polar orthorhombic HfO₂ (space group 29) with cation-site Ca at 3.12% and compensating O vacancies on 1.56% of the O sublattice, on a (001) polar-phase template at +2% epitaxial strain, in its own energetically favored orientation, one Hf₃₁CaO₆₃ quasirandom configuration | LDA (remark: not checked against measurements) | energy relative to the polar Pca21 film: -14.9 meV per formula unit
o-HfO₂ (Pca2₁, polar), pinned to the (001) surface mesh of the polar phase at +1% biaxial strain, own lowest-energy film orientation | r2SCAN (remark: not checked against measurements) | energy relative to the polar Pca21 film: -5.0 meV per formula unit
tetragonal (P42/nmc) ZrO2 with Sr on 3.12% of the cation sites and compensating vacancies on 1.56% of the O sites, clamped to the polar phase's (001) plane at +1% biaxial strain, in its own lowest orientation, one quasi-random Zr31SrO63 cell | r²SCAN+rVV10 (remark: this method missed its lab check; the tetragonal cell is distorted, and is tetragonal only on average) | energy relative to the polar Pca21 film: 26.3 meV per formula unit
tetragonal (P42/nmc) Hf0.5Zr0.5O2 with Ti on 6.25% of the cation sites, clamped to the polar phase's (111) plane at -1% biaxial strain, in its own lowest orientation, one quasi-random Hf15Zr15Ti2O64 cell | LDA (remark: the same calculation in r2SCAN+rVV10 missed its lab check; the tetragonal cell is distorted, and is tetragonal only on average) | energy relative to the polar Pca21 film: 27.0 meV per formula unit
monoclinic (P21/c) HfO2 with Sr on 3.12% of the cation sites and compensating vacancies on 1.56% of the O sites, clamped to the polar phase's (111) plane at -1% biaxial strain, in its own lowest orientation, one quasi-random Hf31SrO63 cell | LDA (remark: not checked against measurements; the monoclinic phase is strongly distorted) | energy relative to the polar Pca21 film: 48.8 meV per formula unit
antipolar o-HfO₂ (Pbca) with 6.25% Al cation substitution compensated by 1.56% vacancies on the O sublattice, on a (111) polar-phase template at -1% epitaxial strain, in its own energetically favored orientation, one Hf₃₀Al₂O₆₃ quasirandom configuration | PBEsol (remark: not checked against measurements) | energy relative to the polar Pca21 film: -3.6 meV per formula unit
antipolar o-ZrO₂ (Pbca) with 3.12% Ca cation substitution compensated by 1.56% vacancies on the O sublattice, on a (001) polar-phase template at -3% epitaxial strain, in its own energetically favored orientation, one Zr₃₁CaO₆₃ quasirandom configuration | LDA (remark: not checked against measurements) | energy relative to the polar Pca21 film: -83.8 meV per formula unit
monoclinic (P21/c) Hf0.5Zr0.5O2 with Ge on 6.25% of the cation sites, clamped to the polar phase's (111) plane at -1% biaxial strain, in its own lowest orientation, one quasi-random Hf15Zr15Ge2O64 cell | LDA (remark: not checked against measurements; the monoclinic phase is strongly distorted) | energy relative to the polar Pca21 film: 7.1 meV per formula unit
tetragonal (P42/nmc) ZrO2 with Ba on 3.12% of the cation sites and compensating vacancies on 1.56% of the O sites, clamped to the polar phase's (001) plane at -3% biaxial strain, in its own lowest orientation, one quasi-random Zr31BaO63 cell | LDA (remark: the same calculation in r2SCAN+rVV10 missed its lab check) | energy relative to the polar Pca21 film: -11.0 meV per formula unit
P42/nmc tetragonal HfO₂, Mg on 3.12% of cation sites, compensating O vacancies on 1.56% of O sites, on a (001) polar-phase template at -2% epitaxial strain, in its own energetically favored orientation, one Hf₃₁MgO₆₃ quasirandom configuration | HSE06 on r²SCAN+rVV10 geometries (remark: the same calculation in r2SCAN+rVV10 missed its lab check) | energy relative to the polar Pca21 film: 42.0 meV per formula unit
antipolar orthorhombic (Pbca) HfO2 with Ce on 6.25% of the cation sites, clamped to the polar phase's (111) plane at -3% biaxial strain, in its own lowest orientation, one quasi-random Hf30Ce2O64 cell | HSE06 on r²SCAN+rVV10 geometries (remark: not checked against measurements) | energy relative to the polar Pca21 film: -11.8 meV per formula unit
antipolar o-ZrO₂ (Pbca) with 6.25% Y cation substitution compensated by 1.56% vacancies on the O sublattice, on a (111) polar-phase template at 0% epitaxial strain, in its own energetically favored orientation, one Zr₃₀Y₂O₆₃ quasirandom configuration | r2SCAN (remark: not checked against measurements) | energy relative to the polar Pca21 film: -5.2 meV per formula unit
P42/nmc tetragonal Hf₀.₅Zr₀.₅O₂, Y on 6.25% of cation sites, compensating O vacancies on 1.56% of O sites, on a (111) polar-phase template at -3% epitaxial strain, in its own energetically favored orientation, one Hf₁₅Zr₁₅Y₂O₆₃ quasirandom configuration | HSE06 on r²SCAN+rVV10 geometries (remark: the same calculation in r2SCAN+rVV10 missed its lab check; the tetragonal cell is distorted, and is tetragonal only on average) | energy relative to the polar Pca21 film: -63.8 meV per formula unit
Ce-doped tetragonal Hf₀.₅Zr₀.₅O₂ (P42/nmc) with 6.25% of the cation sites substituted, on a (111) polar-phase template at +2% epitaxial strain, in its own energetically favored orientation, one Hf₁₅Zr₁₅Ce₂O₆₄ quasirandom configuration | HSE06 on r²SCAN+rVV10 geometries (remark: the same calculation in r2SCAN+rVV10 missed its lab check; the tetragonal cell is distorted, and is tetragonal only on average) | energy relative to the polar Pca21 film: 22.1 meV per formula unit
monoclinic HfO₂ (P21/c) alloyed with Si at 6.25% of the metal sites, on a (001) polar-phase template at -2% epitaxial strain, in its own energetically favored orientation, one Hf₃₀Si₂O₆₄ quasirandom configuration | LDA (remark: not checked against measurements) | energy relative to the polar Pca21 film: -45.4 meV per formula unit
polar orthorhombic Hf₀.₅Zr₀.₅O₂ (space group 29) with cation-site Sc at 6.25% and compensating O vacancies on 1.56% of the O sublattice, on a (001) polar-phase template at -1% epitaxial strain, in its own energetically favored orientation, one Hf₁₅Zr₁₅Sc₂O₆₃ quasirandom configuration | HSE06 on r²SCAN+rVV10 geometries (remark: not checked against measurements) | energy relative to the polar Pca21 film: 0.0 meV per formula unit
P42/nmc tetragonal HfO₂, Ba on 3.12% of cation sites, compensating O vacancies on 1.56% of O sites, on a (001) polar-phase template at -1% epitaxial strain, in its own energetically favored orientation, one Hf₃₁BaO₆₃ quasirandom configuration | r2SCAN (remark: the same calculation in r2SCAN+rVV10 missed its lab check; the tetragonal cell is distorted, and is tetragonal only on average) | energy relative to the polar Pca21 film: 71.7 meV per formula unit
polar orthorhombic (Pca21) Hf0.5Zr0.5O2, clamped to the polar phase's (111) plane at 0% biaxial strain, in its own lowest orientation, one quasi-random Hf16Zr16O64 cell | LDA (remark: not checked against measurements) | energy relative to the polar Pca21 film: 0.0 meV per formula unit
antipolar orthorhombic Pbca ZrO₂, pinned to the (001) surface mesh of the polar phase at 0% biaxial strain, own lowest-energy film orientation | PBEsol (remark: not checked against measurements) | energy relative to the polar Pca21 film: -10.6 meV per formula unit
polar orthorhombic (Pca21) Hf0.5Zr0.5O2 with Ga on 6.25% of the cation sites and compensating vacancies on 1.56% of the O sites, clamped to the polar phase's (001) plane at +1% biaxial strain, in its own lowest orientation, one quasi-random Hf15Zr15Ga2O63 cell | LDA (remark: not checked against measurements) | energy relative to the polar Pca21 film: -4.6 meV per formula unit
ZrO₂ (Pca2₁) doped with Ge at 6.25% of the cation sublattice, on a (111) polar-phase template at +2% epitaxial strain, in its own energetically favored orientation, one Zr₃₀Ge₂O₆₄ quasirandom configuration | r²SCAN+rVV10 (remark: not checked against measurements; the polar phase is strongly distorted; the best-oriented polar phase is strongly distorted) | energy relative to the polar Pca21 film: 0.0 meV per formula unit
P42/nmc tetragonal ZrO₂, Gd on 6.25% of cation sites, compensating O vacancies on 1.56% of O sites, on a (111) polar-phase template at +1% epitaxial strain, in its own energetically favored orientation, one Zr₃₀Gd₂O₆₃ quasirandom configuration | r2SCAN (remark: the same calculation in r2SCAN+rVV10 missed its lab check; the tetragonal cell has distorted in this method) | energy relative to the polar Pca21 film: 1.3 meV per formula unit
Hf₀.₅Zr₀.₅O₂ in the antipolar Pbca structure with a cation-site Si doping level of 6.25%, on a (001) polar-phase template at -3% epitaxial strain, in its own energetically favored orientation, one Hf₁₅Zr₁₅Si₂O₆₄ quasirandom configuration | LDA (remark: not checked against measurements) | energy relative to the polar Pca21 film: -32.9 meV per formula unit
polar orthorhombic Hf₀.₅Zr₀.₅O₂ (space group 29) with cation-site La at 6.25% and compensating O vacancies on 1.56% of the O sublattice, on a (111) polar-phase template at +2% epitaxial strain, in its own energetically favored orientation, one Hf₁₅Zr₁₅La₂O₆₃ quasirandom configuration | LDA (remark: not checked against measurements) | energy relative to the polar Pca21 film: 0.0 meV per formula unit
ZrO₂ in the antipolar Pbca structure with a cation-site Ti doping level of 6.25%, on a (111) polar-phase template at -1% epitaxial strain, in its own energetically favored orientation, one Zr₃₀Ti₂O₆₄ quasirandom configuration | r²SCAN+rVV10 (remark: not checked against measurements) | energy relative to the polar Pca21 film: -15.5 meV per formula unit
P42/nmc tetragonal ZrO₂, Mg on 3.12% of cation sites, compensating O vacancies on 1.56% of O sites, on a (001) polar-phase template at -3% epitaxial strain, in its own energetically favored orientation, one Zr₃₁MgO₆₃ quasirandom configuration | HSE06 on r²SCAN+rVV10 geometries (remark: the same calculation in r2SCAN+rVV10 missed its lab check) | energy relative to the polar Pca21 film: -14.2 meV per formula unit
antipolar orthorhombic (Pbca) Hf0.5Zr0.5O2 with Mg on 3.12% of the cation sites and compensating vacancies on 1.56% of the O sites, clamped to the polar phase's (001) plane at -3% biaxial strain, in its own lowest orientation, one quasi-random Zr16Hf15MgO63 cell | r2SCAN (remark: not checked against measurements) | energy relative to the polar Pca21 film: -80.8 meV per formula unit
antipolar o-Hf₀.₅Zr₀.₅O₂ (Pbca) with 6.25% Gd cation substitution compensated by 1.56% vacancies on the O sublattice, on a (111) polar-phase template at -1% epitaxial strain, in its own energetically favored orientation, one Hf₁₅Zr₁₅Gd₂O₆₃ quasirandom configuration | r2SCAN (remark: not checked against measurements) | energy relative to the polar Pca21 film: -8.9 meV per formula unit
P42/nmc tetragonal ZrO₂, Sc on 6.25% of cation sites, compensating O vacancies on 1.56% of O sites, on a (111) polar-phase template at -2% epitaxial strain, in its own energetically favored orientation, one Zr₃₀Sc₂O₆₃ quasirandom configuration | PBEsol (remark: the same calculation in r2SCAN+rVV10 missed its lab check) | energy relative to the polar Pca21 film: -12.8 meV per formula unit